Computed values

Compound, Space group, System, Theory, Remark, Result
α-quartz SiO2, -, "interstitial O neighboring a substitutional Ge impurity at the Si site, charge -2, C1 symmetry, atom: the defect's O, with 1 Si and 1 Ge as neighbours", HSE06 at r2SCAN's lattice, -, "single-atom (Einstein) wavenumber (stiffest axis, with all other atoms held) 745 cm-1"
aqueous Ge–O bond hydrolysis in the SiGe oxide cluster model Ge(OH)3-OSiH3, -, "extra explicit H2O: 3, medium: pure water, mechanism: associative", DLPNO-CCSD(T)/CBS//B3LYP-D4 plus ωB97M-V/SMD solvation, "this method missed its lab check; in ωB97M-V/SMD it lies below a neighboring minimum, so is no barrier from that side", "Gibbs energy of the second transition state relative to the separated reactants (2 H transfers, 25 °C) 70.4 kJ/mol; Gibbs energy of the third transition state relative to the separated reactants (H transfer, 25 °C) 62.9 kJ/mol; Gibbs energy of the fourth transition state relative to the separated reactants (Ge-O breaks, 25 °C) 51.8 kJ/mol"
surface reaction CCHCH2CCCHCHC(ads) + O(ads) → CCHCHCCCH2CC(ads) + OH(ads) on Ir(211), -, -, rev-vdW-DF2, this method missed its lab check, activation barrier from the separately adsorbed reactants 1.93 eV
H2O* decomposition to OH* + H* over Ru(0001) in the presence of coadsorbed ethylcyclopentadienyl (EtCp) at 1.9 nm⁻², -, slab area 1.59 × 10⁻¹⁴ cm² per cell, optB88-vdW//rev-vdW-DF2, the same calculation in rev-vdW-DF2 missed its lab check on clean surfaces' barriers; any barrier to entering the layer is left out, energy of the transition state relative to the gas-phase reactant 0.13 eV
RuAl, "Pm-3m, cubic", "(3 -1 1)-oriented surface, unreconstructed, vicinal to Al-ended (100), third lowest-energy edge termination in PBEsol at midway chemical potentials, whose least coordinated atom is Al with 7 neighbours, with 1 fewer Al atom per period than the crystal and its terraces would have", r2SCAN+rVV10 on rescaled PBEsol geometries, "not checked against measurements; run without spin, though a magnetic state lies lower", surface energy (chemical potentials midway between the pure elements' limits) 2.7 J/m²
"silicon nitride wet-etch step in which water, aided by H2SO4, cleaves the Si-N bond of the model cluster Si(NHSiH3)3-NH2 in aqueous solution", -, "3 more waters included explicitly, 1 mol dm⁻³ etchant with its components already associated, proceeds associatively", ωB97M-V/C-PCM//B3LYP-D4, this method missed its lab check; the change with temperature is unreliable; ωB97M-V's Si-N barriers are far below those from measured etch rates, "log10 of the Eyring rate per bond in s⁻¹ (80 °C, 1 mol/L of preassociated etchant) 6.5; log10 of the Eyring rate per bond in s⁻¹ (160 °C, 1 mol/L of preassociated etchant) 7.5"
amorphous In-Ga-Zn oxide (In:Ga:Zn = 1:3:6), -, "Zn atom (bonded to 4 O; 3.99 Å from the defect) at interstitial H (charge -1; as a hydroxyl; nearest metals Ga at 2.4 Å, Zn at 2.5 Å, Zn at 2.6 Å, Zn at 2.7 Å and Ga at 2.9 Å)", LAK on r2SCAN geometries, "such values missed their lab check; a learned potential made the glass; metals trap two of the electrons, and in HSE06 such forms are almost never as stable as charge +1; includes a lasting rearrangement of the glass", quadrupole coupling C_Q of ⁶⁷Zn -12.6 MHz
a-Si3N4 with 4.3 NH2/nm² and 4.3 NH/nm², -, "reaction N-H* + MoO2Cl2 → N-MoO2Cl* + HCl at a full inhibitor layer of acetic acid (bound by AcOH + NH2* → C2H3O2* + NH3; 4.3 per nm²), less one molecule per cell,, 1.16 nm² of surface per supercell", r2SCAN+rVV10, one patch of a glass that a learned potential made; the slab has a lower form, Bader charge of the reacting N atom at the transition state -1.98 e; Bader charge of the reacting H atom at the transition state 0.41 e; Bader charge of the reacting Mo atom at the transition state 2.57 e; Bader charge of the reacting Cl atom at the transition state -0.51 e
alpha-Al2O3, R-3c, "Mo on Al's site, neutral, 3 unpaired electrons, 1e20 defects/cm³, averaged over directions", PBEsol (partly with r2SCAN force constants) + T-matrix and Boltzmann transport, the same calculation in r2SCAN missed its lab check; leaves out scattering by the defect's spin or reorientation, lattice thermal conductivity at 300 K (with only the defect's mass change) 29.5 W/(m K); lattice thermal conductivity at 300 K (with only the defect's force-constant change) 33.3 W/(m K)
the gas-phase reaction WCl6 + H2O → WCl5(OH) + HCl, -, -, transition-state theory on ωB97M-V//PBE0-D3(BJ), not checked against measurements; the barrier from the reactants' complex may be much higher, log10 of the rate per molecule in s⁻¹ under 100 Pa of the co-reactant (200 °C) -5.8; log10 of the rate per molecule in s⁻¹ under 100 Pa of the co-reactant (300 °C) -4.2; log10 of the rate per molecule in s⁻¹ under 100 Pa of the co-reactant (400 °C) -3.0
BN, F-43m, "vacancy of N, charge 0, spin 1/2, about D2d symmetry, nucleus: N with 4 B at 1.56 Å, 2.9 Å from the atom with the most spin, mean of 2 alike", r2SCAN on HSE06 geometries, in a test radical the isotropic part was over 25% off the all-electron value, isotropic ¹⁴N hyperfine coupling a 0.13 MHz; axial ¹⁴N hyperfine coupling b (A∥ = a + 2b) 0.15 MHz
CuAu-ordered GaAlAs2, P-4m2, "Er on Ga's site, an ordered alloy", DD-RSH-CAM, -, "distance from the Er atom to its nearest neighbour, As (charge 0) 2.72 Å; displacement of the Er atom from the lattice site (charge 0) 0.04 Å"
gaseous HCOCl⁺, -, "doublet, cation of: formyl chloride", ωB97X-D3(BJ), -, C-O distance 1.226 Å; C-H distance 1.109 Å; C-Cl distance 1.644 Å; Cl-C-H angle 122 degrees; Cl-C-O angle 122 degrees; H-C-O angle 116 degrees
gaseous SbH2(OEt), -, name: ethoxodihydridoantimony, PBE0-D3(BJ)//ωB97X-D3(BJ), not checked against measurements, vertical ionization energy 9.61 eV; adiabatic ionization energy 8.76 eV; adiabatic electron affinity 0.14 eV; anion vertical detachment energy 1.54 eV
gas-phase reaction Ru(PhEt)(tBu-dad) → Ru(PhEt) + tBu-dad, -, "PhEt: ethylbenzene, tBu-dad: 1,4-di-tert-butyl-1,4-diazabutadiene", a collision-limit estimate on ωB97M(2)//PBE0-D3(BJ), not checked against measurements; the functionals disagree widely, log10 of an upper bound on the high-pressure rate constant in s⁻¹ (200 °C) -20.7; log10 of an upper bound on the high-pressure rate constant in s⁻¹ (300 °C) -13.3; log10 of an upper bound on the high-pressure rate constant in s⁻¹ (400 °C) -8.1
MoF6 on hydroxylated h-La2O3(0001) (10.0 OH/nm²), -, 0.83 intact molecules per nm², ωB97M-V//r2SCAN+rVV10, "not checked against measurements; one of several forms of this termination; the surface is metastable, as it has a lower form; a bond of the surface opens", adsorption energy (negative if bound) -3.54 eV
"thermal ALD of Al3Sc on Al/Sc-terminated Al3Sc(111) from Sc(MeCp)3, then Al(N(CH3)2)3, then H2", -, "doses: 10 Pa for 2 s then 100 Pa for 10 s then 100 Pa for 10 s, with 5 s purges", a mean-field microkinetic model on rev-vdW-DF2 (worse than guessing on published processes), "this model missed its lab check; growth from the precursor alone may be false; the precursor already loosens a ligand as it lands; the model has no sink for the precursor's carbon, so any that stays limits growth; saturation is unsure, as dense layers rebuild the surface; no growth of Al3Sc, with solid AlN favoured; that may be false, as this functional puts deposition too far uphill; not yet steady", net Al growth per cycle (300 °C) 0.070 atoms/nm²; net Sc growth per cycle (300 °C) 0.00 atoms/nm²; net Al growth per cycle (400 °C) 0.26 atoms/nm²; net Sc growth per cycle (400 °C) 0.089 atoms/nm²
Al3Nb, "I4/mmm, tetragonal", "random distribution of niobium vacancies, D0_22 phase, defects on 12% of Nb sites, or 3.1 per 100 total sites", r2SCAN on PBEsol geometries, -, rough share of the projected density of states at the Fermi level (on Al) 23 %; rough share of the projected density of states at the Fermi level (on Nb) 77 %
bare AlN(10-10), -, "C atom (in C4H12NSi; bonded to 3 H and N; one of 2 alike) of reacted SiMe3(NMe2) (split into C4H12NSi (on Al and N) and CH3 (on Al)), coverage 1.08 per nm²", HSE06 ΔSCF on r2SCAN+rVV10 geometries, "its lab check passed, but had no case like this; other products may be lower", "core-level C 1s binding energy (from the vacuum level of the adsorbate-free surface, calibrated to one measured line) 291.17 eV"
AlCl3 adsorbed on the clean Pd(111) surface, -, 0.95 intact molecules per nm², vdW-DF2, "the same calculation in r2SCAN+rVV10 missed its lab check; counts from the monomer, though the vapour can be largely dimers", adsorption energy (negative if bound) -1.25 eV
GaN, "P63mc, hexagonal", "Se solute atom at an N lattice site near the I1 SF on (0001), net charge +1 e", r2SCAN, -, Bader charge of Se (on the site nearest the fault plane) -0.92 e; distance from Se to its nearest atom (on the site nearest the fault plane) 2.316 Å; Bader charge of Se (far from the fault) -0.93 e; distance from Se to its nearest atom (far from the fault) 2.317 Å
"interstitial O in a stack with an a-HfO2 dielectric, TaN(001) top and bottom electrodes and 4.8 extra O per nm²", -, "depth in electrode 3.2 Å (from interface 1), sheet density 8.0×10¹³ cm⁻²", r2SCAN, one site in one model; includes a wider rearrangement of the stack; not checked against measurements, formation energy at the electrode's Fermi level (against O2 molecules) -2.19 eV
WC, "P-6m2, hexagonal", "free-standing (10-10) nanofilm (thickness 1.77 nm), asymmetric slab of 14 atomic layers, C-terminated top surface", PBEsol + non-self-consistent spin-orbit coupling on rescaled r2SCAN geometries, functionals differ widely on its moments, density of states at the Fermi level 0.342 states/(eV atom)
bare Mo(110) slab, -, "reaction MoO2Cl2 → MoO2Cl* + Cl* at a full inhibitor layer of methanesulfonic acid (bound by MeSO3H → CH3SO3* + ½ H2; 5.9 per nm²), less one molecule per cell,, 1.54 nm² of surface per supercell", optB88-vdW//r2SCAN+rVV10, "not checked against measurements; the inhibitors move aside, over an unknown barrier; the reference layer relaxed to a lower form", reaction energy (from the separated reactants to the adsorbed products) -0.75 eV